Calculated properties

Calculations on Bi3Sc4 in I-43d with r²SCAN+rVV10 yield a mean linear thermal expansion at 300 K in the full quasi-harmonic approximation by r2SCAN of 15.4 10⁻⁶/K, a share of the positive part of the expansion at 300 K that modes with a negative Grüneisen parameter cancel, by r2SCAN with dispersion forces of 0.00 % and a thermal pressure coefficient with every mode excited by r2SCAN with dispersion forces of 2.92 MPa/K.
Calculations on cubic Laves phase LaAl2 in Fd-3m with DFT (r2SCAN) yield a mean linear thermal expansion at 300 K in the full quasi-harmonic approximation by r2SCAN of 12.2 10⁻⁶/K and a share of the positive part of the expansion at 300 K that modes with a negative Grüneisen parameter cancel, by r2SCAN of 0.00 %.